Crystal, System, Method, Remark, Initial-state contribution to the Xe 3d5/2 core-level shift relative to Xe bonded to 2 F in gas-phase XeF2 [eV]
bare GaN(10-10), "Xe atom (bonded to 2 F) of intact adsorbed XeF2, coverage 1.01 per nm²", r2SCAN ΔSCF on r2SCAN+rVV10 geometries, "not checked against measurements; at best metastable, as a reacted form is lower", 0.11